Relaxed structures from a DFT study of cleavage through a sheet of Ca on Al sites in the (10-10) plane of AlN (P63mc); wurtzite structure, 1.62 Ca per nm² or 1 per 4 primitive cells of the plane, neutral cell, cut between atomic planes 1.79 Å apart, with Al and N outermost on both sides

They can include metastable forms, forms that only their symmetry keeps from distorting, and reference structures, such as a clean host or a free molecule. Many lattices were held, and may come from another functional. Learned potentials proposed many of the starting structures, and made any amorphous part.

A slab (31 Al, 1 Ca and 32 N atoms), relaxed in r2SCAN with the first 16 atoms held:
64
Lattice="6.2097 -4.9754 0 6.2097 4.9754 0 0 0 21.5" pbc="T T F"
N 6.209 -4.375 9.835
Al 3.104 -2.476 9.835
Al 6.209 -2.476 9.835
Al 9.314 -2.476 9.835
N 3.104 0.6 9.835
N 6.209 0.6 9.835
N 9.314 0.6 9.835
Al 6.209 2.499 9.835
Al 6.209 -4.964 11.628
N 3.104 -1.887 11.628
N 6.209 -1.887 11.628
N 9.314 -1.887 11.628
Al 3.104 0.011 11.628
Al 6.209 0.011 11.628
Al 9.314 0.011 11.628
N 6.209 3.088 11.628
N 3.104 -2.372 6.303
N 6.209 -2.373 6.301
N 9.314 -2.372 6.303
N 6.209 2.604 6.304
Al 6.209 -4.099 6.574
Al 3.105 0.877 6.575
Al 6.209 0.877 6.575
Al 9.314 0.877 6.575
Al 4.657 -1.783 7.025
Al 7.761 -1.783 7.025
Al 4.657 3.193 7.027
Al 7.762 3.193 7.027
N 1.552 0.11 7.105
N 4.657 0.11 7.105
N 7.761 0.11 7.105
N 10.866 0.11 7.105
N 4.657 -1.9 8.976
N 7.761 -1.9 8.976
Al 1.552 -0.028 9.021
Al 4.657 -0.031 9.021
Al 7.762 -0.031 9.021
Al 10.867 -0.028 9.021
N 4.657 3.077 8.98
N 7.761 3.077 8.98
N 1.547 0.615 12.524
N 4.661 0.583 12.509
N 7.758 0.583 12.509
N 10.871 0.615 12.524
Al 4.653 2.463 12.455
Al 7.766 2.463 12.455
Al 4.683 -2.45 12.551
Al 7.736 -2.45 12.551
N 4.579 3.069 14.214
N 7.839 3.069 14.214
Al 1.599 -0.037 14.335
Al 10.82 -0.037 14.335
N 4.661 -1.829 14.355
N 7.758 -1.829 14.355
Al 4.672 0.063 14.407
Al 7.747 0.063 14.407
Al 3.075 2.378 14.893
Al 9.343 2.378 14.893
Al 6.209 2.788 15.031
N 6.209 0.877 15.123
N 3.081 0.633 15.187
N 9.337 0.633 15.187
N 6.209 4.913 15.28
Ca 6.209 -2.747 15.781

A slab (31 Al, 1 Ca and 32 N atoms), relaxed in r2SCAN with the first 16 atoms held:
64
Lattice="6.2097 -4.9754 0 6.2097 4.9754 0 0 0 21.5" pbc="T T F"
N 6.209 -4.375 9.835
Al 3.104 -2.476 9.835
Al 6.209 -2.476 9.835
Al 9.314 -2.476 9.835
N 3.104 0.6 9.835
N 6.209 0.6 9.835
N 9.314 0.6 9.835
Al 6.209 2.499 9.835
Al 6.209 -4.964 11.628
N 3.104 -1.887 11.628
N 6.209 -1.887 11.628
N 9.314 -1.887 11.628
Al 3.104 0.011 11.628
Al 6.209 0.011 11.628
Al 9.314 0.011 11.628
N 6.209 3.088 11.628
N 3.104 -2.377 6.306
N 6.209 -2.377 6.305
N 9.314 -2.377 6.306
N 6.209 2.598 6.306
Al 6.209 -4.104 6.574
Al 3.104 0.872 6.574
Al 6.209 0.872 6.574
Al 9.314 0.872 6.574
Al 4.657 -1.787 7.027
Al 7.761 -1.787 7.027
Al 4.657 3.189 7.027
Al 7.761 3.189 7.027
N 1.552 0.106 7.106
N 4.657 0.106 7.106
N 7.762 0.106 7.106
N 10.867 0.106 7.106
N 4.657 -1.9 8.98
N 7.762 -1.9 8.98
Al 1.552 -0.029 9.021
Al 4.657 -0.031 9.021
Al 7.762 -0.031 9.021
Al 10.866 -0.029 9.021
N 4.658 3.076 8.982
N 7.761 3.076 8.982
Al 4.676 -2.487 12.531
Al 7.743 -2.487 12.531
N 1.549 0.588 12.516
N 4.658 0.61 12.503
N 7.76 0.61 12.503
N 10.869 0.588 12.516
Al 4.656 2.499 12.473
Al 7.762 2.499 12.473
N 4.564 -1.863 14.29
N 7.855 -1.863 14.29
Al 4.623 -0.009 14.346
Al 7.796 -0.009 14.346
N 4.701 3.09 14.33
N 7.717 3.09 14.33
Al 1.553 0.04 14.377
Al 10.865 0.04 14.377
Al 3.136 2.35 14.907
Al 6.209 2.269 14.942
Al 9.282 2.35 14.907
N 6.209 -4.362 15.165
N 6.209 0.5 15.18
N 3.106 0.604 15.177
N 9.312 0.604 15.177
Ca 6.209 -2.158 15.833

A slab (31 Al, 1 Ca and 32 N atoms, net moment 1 μB), relaxed in r2SCAN with the first 16 atoms held:
64
Lattice="6.2097 -4.9754 0 6.2097 4.9754 0 0 0 21.5" pbc="T T F"
N 6.209 -4.375 9.835
Al 3.104 -2.476 9.835
Al 6.209 -2.476 9.835
Al 9.314 -2.476 9.835
N 3.104 0.6 9.835
N 6.209 0.6 9.835
N 9.314 0.6 9.835
Al 6.209 2.499 9.835
Al 6.209 -4.964 11.628
N 3.104 -1.887 11.628
N 6.209 -1.887 11.628
N 9.314 -1.887 11.628
Al 3.104 0.011 11.628
Al 6.209 0.011 11.628
Al 9.314 0.011 11.628
N 6.209 3.088 11.628
N 3.104 -2.376 6.303
N 6.209 -2.377 6.3
N 9.314 -2.376 6.303
N 6.209 2.6 6.304
Al 6.209 -4.103 6.573
Al 3.105 0.872 6.573
Al 6.209 0.873 6.573
Al 9.314 0.872 6.573
Al 4.657 -1.787 7.024
Al 7.761 -1.787 7.024
Al 4.657 3.189 7.026
Al 7.762 3.189 7.026
N 1.552 0.106 7.106
N 4.657 0.106 7.105
N 7.761 0.106 7.105
N 10.866 0.106 7.106
N 4.657 -1.902 8.977
N 7.761 -1.902 8.977
Al 1.552 -0.029 9.02
Al 4.657 -0.033 9.02
Al 7.762 -0.033 9.02
Al 10.867 -0.029 9.02
N 4.657 3.076 8.981
N 7.761 3.076 8.981
Al 4.684 -2.453 12.549
Al 7.734 -2.453 12.549
N 1.549 0.615 12.527
N 4.665 0.585 12.517
N 7.754 0.585 12.517
N 10.87 0.615 12.527
Al 4.652 2.468 12.455
Al 7.767 2.468 12.455
N 4.573 3.067 14.21
N 7.845 3.067 14.21
Al 1.603 -0.035 14.342
Al 10.815 -0.035 14.342
N 4.662 -1.833 14.361
N 7.756 -1.833 14.361
Al 4.627 0.047 14.384
Al 7.791 0.047 14.384
Al 3.077 2.365 14.888
Al 9.342 2.365 14.888
Al 6.209 2.941 15.031
N 6.209 0.913 15.084
N 3.081 0.626 15.208
N 9.337 0.626 15.208
N 6.209 4.923 15.282
Ca 6.209 -2.79 15.789

A periodic cell of the crystal with a sheet of the guest (31 Al, 1 Ca and 32 N atoms), relaxed in r2SCAN with its height free:
64
Lattice="6.2097 -4.9754 0 6.2097 4.9754 0 0 0 10.8748" pbc="T T T"
N 3.114 -1.887 0.902
N 9.305 -1.887 0.902
Al 3.1 0.019 0.908
Al 9.32 0.019 0.908
N 6.21 3.028 0.924
Al 6.21 4.935 0.924
Al 6.21 0.053 0.971
N 6.21 -1.788 1.221
N 1.546 0.593 1.824
N 4.629 0.619 1.835
N 7.79 0.619 1.835
N 10.873 0.593 1.824
Al 4.644 2.503 1.827
Al 7.775 2.503 1.827
Al 4.64 -2.475 1.882
Al 7.779 -2.475 1.882
Al 1.551 0.016 3.63
Al 4.651 0.008 3.629
Al 7.768 0.008 3.629
Al 10.869 0.016 3.63
N 4.665 3.093 3.617
N 7.754 3.093 3.617
N 4.633 -1.889 3.671
N 7.787 -1.889 3.671
N 6.21 -4.37 4.539
Al 6.21 -2.469 4.541
N 3.103 0.601 4.532
N 6.21 0.597 4.527
N 9.316 0.601 4.532
Al 3.129 2.496 4.528
Al 6.21 2.501 4.525
Al 9.29 2.496 4.528
Al 6.21 -4.955 6.341
N 3.072 -1.883 6.296
N 6.21 -1.892 6.348
N 9.347 -1.883 6.296
Al 3.104 0.011 6.329
Al 6.21 0.014 6.333
Al 9.316 0.011 6.329
N 6.21 3.098 6.322
Al 4.613 -2.474 7.2
Al 7.807 -2.474 7.2
N 4.657 0.62 7.22
N 7.762 0.62 7.22
Al 4.665 2.506 7.225
Al 7.754 2.506 7.225
N 1.557 0.594 7.256
N 10.862 0.594 7.256
N 4.398 -1.784 8.896
N 8.021 -1.784 8.896
Al 4.612 0.057 9.024
Al 7.808 0.057 9.024
N 4.685 3.03 9.04
N 7.735 3.03 9.04
Al 1.56 -0.042 9.051
Al 10.859 -0.042 9.051
N 6.21 -4.637 9.979
Ca 6.21 -2.385 9.984
N 6.21 0.526 9.98
N 3.079 0.613 9.984
N 9.341 0.613 9.984
Al 3.141 2.501 9.966
Al 6.21 2.483 9.982
Al 9.278 2.501 9.966

A periodic cell of the crystal with a sheet of the guest (31 Al, 1 Ca and 32 N atoms, net moment 1 μB), relaxed in r2SCAN with its height free:
64
Lattice="6.2097 -4.9754 0 6.2097 4.9754 0 0 0 10.8735" pbc="T T T"
N 3.114 -1.886 0.896
N 9.305 -1.887 0.897
Al 3.099 0.018 0.903
Al 9.32 0.019 0.903
N 6.21 3.03 0.919
Al 6.21 4.938 0.908
Al 6.21 0.058 0.968
N 6.21 -1.787 1.215
N 1.546 0.591 1.818
N 4.629 0.619 1.83
N 7.79 0.618 1.83
N 10.874 0.591 1.817
Al 4.647 2.502 1.822
Al 7.774 2.502 1.82
Al 4.639 -2.478 1.875
Al 7.78 -2.479 1.877
Al 1.55 0.015 3.623
Al 4.651 0.008 3.623
Al 7.769 0.008 3.623
Al 10.87 0.015 3.622
N 4.665 3.093 3.611
N 7.755 3.093 3.61
N 4.633 -1.889 3.663
N 7.787 -1.89 3.664
N 6.21 -4.37 4.533
Al 6.209 -2.47 4.533
N 3.103 0.6 4.527
N 6.21 0.595 4.521
N 9.318 0.601 4.525
Al 3.13 2.494 4.521
Al 6.211 2.5 4.519
Al 9.291 2.495 4.522
Al 6.21 -4.957 6.334
N 3.075 -1.884 6.291
N 6.21 -1.894 6.342
N 9.347 -1.883 6.291
Al 3.105 0.009 6.323
Al 6.21 0.013 6.326
Al 9.318 0.011 6.322
N 6.211 3.097 6.316
Al 4.614 -2.478 7.194
Al 7.807 -2.482 7.183
N 4.659 0.619 7.213
N 7.763 0.619 7.211
N 10.864 0.592 7.249
Al 4.666 2.504 7.219
Al 7.756 2.505 7.218
N 1.558 0.591 7.25
N 4.403 -1.786 8.892
N 8.039 -1.777 8.881
Al 1.552 -0.044 9.049
Al 10.871 -0.036 9.049
Al 4.611 0.059 9.016
Al 7.812 0.075 9.016
N 4.684 3.033 9.032
N 7.738 3.027 9.033
N 6.213 -4.612 9.972
Ca 6.224 -2.365 9.975
N 6.211 0.522 9.972
N 3.078 0.611 9.977
N 9.344 0.611 9.977
Al 3.153 2.495 9.966
Al 6.211 2.486 9.976
Al 9.279 2.499 9.961

A slab (31 Al, 1 Ca and 32 N atoms, net moment 1 μB), relaxed in r2SCAN with the first 16 atoms held:
64
Lattice="6.2097 -4.9754 0 6.2097 4.9754 0 0 0 21.5" pbc="T T F"
N 6.209 -4.375 9.835
Al 3.104 -2.476 9.835
Al 6.209 -2.476 9.835
Al 9.314 -2.476 9.835
N 3.104 0.6 9.835
N 6.209 0.6 9.835
N 9.314 0.6 9.835
Al 6.209 2.499 9.835
Al 6.209 -4.964 11.628
N 3.104 -1.887 11.628
N 6.209 -1.887 11.628
N 9.314 -1.887 11.628
Al 3.104 0.011 11.628
Al 6.209 0.011 11.628
Al 9.314 0.011 11.628
N 6.209 3.088 11.628
N 3.104 -2.38 6.311
N 6.209 -2.38 6.31
N 9.314 -2.38 6.311
N 6.209 2.595 6.311
Al 6.209 -4.108 6.568
Al 3.104 0.867 6.568
Al 6.209 0.867 6.569
Al 9.314 0.867 6.568
Al 4.657 -1.79 7.028
Al 7.762 -1.79 7.028
Al 4.657 3.186 7.028
Al 7.761 3.186 7.028
N 1.552 0.103 7.105
N 4.657 0.103 7.105
N 7.762 0.103 7.105
N 10.867 0.103 7.105
N 4.657 -1.9 8.984
N 7.762 -1.9 8.984
Al 1.552 -0.028 9.018
Al 4.657 -0.03 9.019
Al 7.762 -0.03 9.019
Al 10.866 -0.028 9.018
N 4.658 3.077 8.985
N 7.761 3.077 8.985
Al 4.675 -2.484 12.53
Al 7.744 -2.484 12.53
N 1.547 0.586 12.524
N 4.657 0.61 12.506
N 7.761 0.61 12.506
N 10.872 0.586 12.524
Al 4.656 2.496 12.469
Al 7.762 2.496 12.469
N 4.565 -1.868 14.289
N 7.853 -1.868 14.289
Al 4.616 -0.019 14.343
Al 7.802 -0.019 14.343
N 4.703 3.081 14.335
N 7.715 3.081 14.335
Al 1.57 0.024 14.37
Al 10.848 0.024 14.37
Al 6.209 2.243 14.927
Al 3.132 2.341 14.902
Al 9.286 2.341 14.902
N 6.209 -4.38 15.177
N 6.209 0.478 15.183
N 3.107 0.598 15.188
N 9.312 0.598 15.188
Ca 6.209 -2.128 15.817
